an ethylcyclopentadienyl (EtCp) adlayer on Rh(100) (1.82 nm² cell) was studied in rev-vdW-DF2 (remark: a forced packing, past saturation; lies above a mixture of thinner and denser layers in rev-vdW-DF2), where its surface work function at 3.3 adsorbates/nm² equals 3.83 eV and its mean Bader charge per adsorbate at 3.3 per nm² equals -0.29 e.